Simulation summary

## bare Cu(111) surface, tetrakis(dimethylamido)hafnium adsorbed on a full inhibitor layer of butylamine (bound by BuNH2 → C4H10N* + ½ H2; 6.1 per nm²), less one molecule per cell,, 1.48 nm² cell, gas at 10 Pa
transition-state theory on r²SCAN+rVV10 results
remark: not checked against measurements; with estimated vibrations
common logarithm of the fraction of sites occupied by the intact molecule at equilibrium at 250 °C, disregarding reactions: -9.9

## amorphous Si3N4 with surface densities of 4.3 NH2 and 4.3 NH per nm², Mo(CO)6 adsorbed on a full inhibitor layer of butanoic acid (bound by nPrCOOH + NH2* → C4H7O2* + NH3; 4.3 per nm²), 1.16 nm² cell, gas at 10 Pa
transition-state theory on HSE06-D3(BJ)//r²SCAN+rVV10 results
remark: not checked against measurements; one patch of a glass that a learned potential made; the slab has a lower form; with estimated vibrations
common logarithm of the fraction of sites occupied by the intact molecule at equilibrium at 250 °C, disregarding reactions: -8.3

## a-SiO2 with a surface OH coverage of 4.1 per nm², HfCl4 adsorbed on a full inhibitor layer of (dimethylamino)trimethylsilane (bound by SiMe3(NMe2) + H* → SiC3H9* + C2H7N; 2.8 per nm²), 1.45 nm² cell, gas at 10 Pa
transition-state theory on optB88-vdW//r²SCAN+rVV10 results
remark: not checked against measurements; one patch of a glass that a learned potential made; the slab has a lower form; with estimated vibrations
common logarithm of the fraction of sites occupied by the intact molecule at equilibrium at 250 °C, disregarding reactions: -7.1

## a-HfO2 with a surface OH coverage of 6.7 per nm², trimethoxy(phenyl)silane adsorbed, 1.19 nm² cell, gas at 10 Pa
transition-state theory on r²SCAN+rVV10 results
remark: not checked against measurements; includes a surface proton's move; one patch of a glass that a learned potential made
common logarithm of the fraction of sites occupied by the intact molecule at equilibrium at 250 °C, disregarding reactions: -2.0

## amorphous Al2O3 with 7.2 OH per nm², MoOF4 adsorbed on a full inhibitor layer of aniline (bound by aniline + OH* → C6H6N* + H2O; 4.5 per nm²), 1.11 nm² cell, gas at 10 Pa
transition-state theory on optB88-vdW//r²SCAN+rVV10 results
remark: not checked against measurements; one patch of a glass that a learned potential made; the slab has a lower form; with estimated vibrations
common logarithm of the fraction of sites occupied by the intact molecule at equilibrium at 400 °C, disregarding reactions: -8.8

## bare W(110) surface, tetrakis(dimethylamido)hafnium adsorbed on a full inhibitor layer of iodoethane (bound by EtI → C2H4* + I* + ½ H2; 2.7 per nm²), 1.48 nm² cell, gas at 10 Pa
transition-state theory on optB88-vdW//r²SCAN+rVV10 results
remark: not checked against measurements; with estimated vibrations
common logarithm of the fraction of sites occupied by the intact molecule at equilibrium at 250 °C, disregarding reactions: -7.0

## model Ru native oxide: disordered RuO2 overlayer on Ru(0001), 3.8 OH per nm², tetrakis(dimethylamido)hafnium adsorbed on a full inhibitor layer of (dimethylamino)trimethylsilane (bound by SiMe3(NMe2) + H* → SiC3H9* + C2H7N; 2.5 per nm²), less one molecule per cell,, 1.57 nm² cell, gas at 10 Pa
transition-state theory on optB88-vdW//r²SCAN+rVV10 results
remark: not checked against measurements; its electronic state is in doubt; one patch of a glass that a learned potential made; with estimated vibrations
common logarithm of the fraction of sites occupied by the intact molecule at equilibrium at 250 °C, disregarding reactions: -4.0

## TiN (100), bare, butylamine adsorbed, 1.16 nm² cell, gas at 10 Pa
transition-state theory on optB88-vdW//r²SCAN+rVV10 results
remark: not checked against measurements
common logarithm of the fraction of sites occupied by the intact molecule at equilibrium at 250 °C, disregarding reactions: -1.7